DFT results

crystal & symmetry & case & method & cell volume per atom [A^3/atom] \\
\hline
orthorhombic WVSiGe$_{3}$ & Amm2 & - & DFT-r2SCAN & 14.4 \\
Hf2Ta3Pt & R-3m & - & DFT-HSE06 & 19.2 \\
monoclinic Cu$_{2}$ZnSnSe$_{3}$Te & Cm & -2.4% biaxial strain in the (001) plane & PET-MAD-S 1.6 (machine-learned potential) & 24.0 \\
Sr3Lu4O9 & R3 & - & DFT-r2SCAN & 15.3 \\
tetragonal ScZrV$_{2}$Sb$_{2}$ & I4mm & - & DFT-HSE06 & 19.1 \\
trigonal Ta$_{5}$W & P$\bar{3}$m1 & at 16 GPa & DFT-HSE06 & 16.6 \\
tetragonal Ba$_{2}$BeN$_{2}$ & I4/mmm & -0.75% uniaxial strain along [100] & revTPSS & 20.3 \\
SrMgAg5 & I-4m2 & +0.75% uniaxial strain along [001] & DFT-HSE06 & 21.4 \\